1. Si3Ge2Sn in P3m1, +1% isotropic strain within the (0001) plane: DFT (LDA) minimum optical phonon frequency ω_min at the Γ point (imaginary modes negative) 59.48 cm⁻¹
2. magnesium metavanadate in C2/m, at 2.5 GPa: DFT-PBE minimum optical phonon frequency ω_min at the Γ point (imaginary modes negative) 107.7 cm⁻¹, average high-frequency dielectric constant 4.196, mean long-wavelength refractive index 2.049
3. LiGaSiO4 in C2/m: MACE-MPA-0 (machine-learned potential) minimum optical phonon frequency ω_min at the Γ point (imaginary modes negative) 101.4 cm⁻¹
4. SnGe in I-4m2: DFT-PBEsol minimum optical phonon frequency ω_min at the Γ point (imaginary modes negative) 59.57 cm⁻¹
5. chalcopyrite cadmium germanium arsenide: DFT-PBEsol minimum optical phonon frequency ω_min at the Γ point (imaginary modes negative) 42.53 cm⁻¹
6. MoSeTe in P-6m2: DFT (LDA) minimum optical phonon frequency ω_min at the Γ point (imaginary modes negative) 29.57 cm⁻¹
7. AgIn2Sn2 in I4/mmm: PET-OMAD-S (machine-learned potential) minimum optical phonon frequency ω_min at the Γ point (imaginary modes negative) 28.57 cm⁻¹
8. wurtzite SiGe: MACE-MPA-0 (machine-learned potential) minimum optical phonon frequency ω_min at the Γ point (imaginary modes negative) 91.36 cm⁻¹